First-principles data

In-Zn-O in the amorphous phase (In:Zn at. ratio 1:5), O atom (bonded to 1 In and 3 Zn at 1.96 to 2.20 Å), quenched sample no. 2, free of defects by r2SCAN with semicore states (remark: such values missed their lab check; a learned potential made the glass) => ¹⁷O QCC (C_Q) -1.95 MHz
(0001) surface of ruthenium carrying 4.0 F per nm² on the terrace, etch step *RuF4 + *F → RuF5(g) (the Ru is an adatom, and takes F from the terrace), 1.01 nm² supercell by transition-state theory on rev-vdW-DF2//r2SCAN+rVV10 (remark: not checked against measurements; its electronic state is in doubt; the products lie above the transition state) => log10(k [s⁻¹]) from the initial minimum at 25 °C 4.9, log10(k [s⁻¹]) from the initial minimum at 250 °C 8.2, log10(k [s⁻¹]) from the initial minimum at 600 °C 10.0